| Formula | Symmetry | Method | Transverse wave speed c_T in a polycrystalline solid [km s⁻¹] | Debye temperature Θ_D from the average sound velocity [K] | lab value |
|---|---|---|---|---|---|
| In4Sb3As | #215 | PET-OMAD-S (machine-learned potential) | 1.909 | 198.0 | - |
| RuIr2NiAl4 | #47 | DFT-PBEsol | 3.419 | 482.5 | - |
| Al3GaSb4 | #215 | DFT-PBEsol | 2.540 | 273.4 | - |
| W2P3N | Cm | PET-OMat-S (machine-learned potential) | 3.104 | 420.8 | - |
| HgZn3Te3Se | #8 | Stillinger-Weber (force field) | 1.839 | 201.8 | - |
| Cs2Ca2BrCl5 | #139 | DFT-PBE | 2.085 | 213.9 | - |
| CsRb3Br2I2 | #107 | PET-OMat-S (machine-learned potential) | 1.095 | 104.6 | - |
| La2Br5Cl | #6 | DFT-PBEsol | 1.819 | 195.2 | - |
| ScIn6GaO12 | #146 | MACE-MPA-0 (machine-learned potential) | 3.123 | 446.8 | - |
| SrCaFe4As4 | #65 | MACE-MPA-0 (machine-learned potential) | 2.474 | 317.3 | - |
| magnesium metasilicate | #12 | DFT-PBEsol | 5.048 | 773.1 | MgSiO3 (enstatite, Pbca): Debye temperature 719 K; MgSiO3 (perovskite, Pnma): transverse speed of sound 6.69 km/s (298 K, isotropic average) |
| Co5AgPd | #11 | MACE-MPA-0 (machine-learned potential) | 2.823 | 401.8 | - |
| Ni12AlGeSi2 | I4/mmm | SevenNet-0 (machine-learned potential) | 2.543 | 383.8 | - |
| YSc3Cu4 | #229 | PET-OMAD-S (machine-learned potential) | 2.592 | 332.7 | - |
| K4Na2Al2AsP3 | #8 | DFT-PBE | 2.670 | 295.8 | - |
| Ta3Nb4VC2N6 | #8 | MACE-MPA-0 (machine-learned potential) | 3.491 | 526.3 | - |